* YC₂ (space group C2/m), neutral C vacancy defect (next to 2 C), 24-atom supercell, Y-rich conditions: TM (remark: doubtful: it includes the strain energy of another functional's geometry) defect formation enthalpy ΔHf 0.93 eV
* MoW₃S₂Te₆ (space group Pmm2), neutral W vacancy defect (site 3 of 3), 24-atom supercell, referenced to the pure elements: DFT-HSE06 (remark: doubtful: it includes the strain energy of another functional's geometry) defect formation enthalpy ΔHf 2.80 eV
* RhLaSb₂ (space group C2/m), neutral Sb self-interstitial, 32-atom supercell, referenced to the pure elements: r2SCAN+SOC (remark: doubtful: it includes the strain energy of another functional's geometry) defect formation enthalpy ΔHf 1.82 eV
* ZnHgMg₂S₄ (space group P3m1), neutral interstitial F, 32-atom supercell, referenced to the pure elements: DFT-PBEsol defect formation enthalpy ΔHf -2.12 eV
* NbScB₃ (space group Cmcm), neutral B self-interstitial, 50-atom supercell, referenced to the pure elements: DFT-HSE06 (remark: doubtful: it includes the strain energy of another functional's geometry) defect formation enthalpy ΔHf 2.33 eV
* In₃Sc₄N₇ (space group Imm2), neutral antisite In on the Sc sublattice (site 2 of 4), 28-atom supercell, referenced to the pure elements: DFT-HSE06 (remark: doubtful: it includes the strain energy of another functional's geometry) defect formation enthalpy ΔHf 4.55 eV
* AlGa₅P₃Sb₃ (space group Pmm2), neutral P vacancy defect (site 2 of 3), 24-atom supercell, referenced to the pure elements: DFT-PBEsol defect formation enthalpy ΔHf 2.93 eV
* SnSc₄N₂S (space group P-6m2), neutral antisite N on the S sublattice, 32-atom supercell, referenced to the pure elements: DFT-r2SCAN defect formation enthalpy ΔHf 1.52 eV
* NiMo₇ (space group Im-3m), neutral Mo vacancy defect (next to 8 Mo), 32-atom supercell, Mo-rich conditions: optB86b-vdW (remark: doubtful: it includes the strain energy of another functional's geometry) defect formation enthalpy ΔHf 2.85 eV
* TiNbSi2As2 (space group P4mm), neutral As vacancy (next to 4 As, 4 Nb and 1 Ti), 24-atom cell, from the pure elements: DFT-HSE06 (remark: doubtful: it includes the strain energy of another functional's geometry) defect formation enthalpy ΔHf 3.26 eV
* PbFrCO₃F (space group P-6m2), neutral Fr vacancy defect, 28-atom supercell, referenced to the pure elements: DFT-r2SCAN defect formation enthalpy ΔHf 4.98 eV
* ordered Mg₀.₁₂₅Cd₀.₈₇₅Te (space group Fmm2), neutral Te vacancy defect (site 1 of 4), 32-atom supercell, referenced to the pure elements: DFT-PBEsol defect formation enthalpy ΔHf 2.60 eV
* Bi₄GaCa₂ (space group I4/mmm), neutral antisite Bi on the Ca sublattice, 28-atom supercell, referenced to the pure elements: DFT-HSE06 (remark: doubtful: it includes the strain energy of another functional's geometry) defect formation enthalpy ΔHf 2.62 eV
* HfFe6Ga6 (space group Immm), neutral Fe vacancy (site 2 of 2), 26-atom cell, from the pure elements: DFT-PBEsol defect formation enthalpy ΔHf 1.75 eV
* AlCo₄Mn₃ (space group I4/mmm), neutral antisite Co on the Al sublattice, 32-atom supercell, referenced to the pure elements: DFT-PBEsol defect formation enthalpy ΔHf 1.94 eV
* Al₈Mg₃Ca (space group P3m1), neutral Al vacancy defect (site 3 of 4), 36-atom supercell, referenced to the pure elements: SCAN+rVV10 (remark: doubtful: it includes the strain energy of another functional's geometry) defect formation enthalpy ΔHf 0.81 eV